DFT results

Task: estimate the r2SCAN+rVV10 result for an orthorhombic (Pca2_1) Hf0.5Zr0.5O2(001) ferroelectric capacitor with Ti-terminated TiN(111) electrodes at zero bias (8 cation planes thick, ordered alloy, rock-salt TiN strained to fit the film, abrupt single-domain model, polarization counted from cubic fluorite, with Ta in place of all the outermost cations and 1/2 O added for each outermost cation at its top interface, polarized toward the top interface, planes counted from the interface that the polarization points away from) (remark: not checked against measurements).
Answer: out-of-plane polar cation-anion offset in cation plane 8 0.36 Å